DFT results

According to transition-state theory on RPBE//r2SCAN+rVV10, the reaction F* + H* → HF(g) (recombinative desorption) at two bonded surface atoms (Ge-F and Ge-H) on otherwise H-covered Ge(110) (1.36 nm² cell) (remark: r2SCAN+rVV10 missed its lab check on barriers) has a log10 of the rate coefficient for crossing the barrier, in s⁻¹, at 300 °C of -3.7, a log10 of the rate coefficient for crossing the barrier, in s⁻¹, at 400 °C of -1.2 and a log10 of the rate coefficient for crossing the barrier, in s⁻¹, at 500 °C of 0.7.

According to transition-state theory on HSE06-D3(BJ)//r2SCAN+rVV10, the reaction O-W(NtBu)2(NMe2)* + N2H4 → O-W(NtBu)2(NHNH2)* + HNMe2 (co-reactant's ligand exchange; following O-H* + W(NtBu)2(NMe2)2 → O-W(NtBu)2(NMe2)* + HNMe2; the grafted W is bonded to one O of the surface) on (101)-oriented alpha-cristobalite SiO2 with a silanol number of 4.9 OH/nm2 (all single silanols) (computational cell spanning 1.63 nm^2) (remark: r2SCAN+rVV10 missed its lab check on barriers; a higher saddle may lie on the way; a lower path may exist) has a lg(k/s⁻¹) for passage over the barrier from the adsorbed state at 300 °C of 3.0 and a lg(k/s⁻¹) for passage over the barrier from the adsorbed state at 400 °C of 4.5.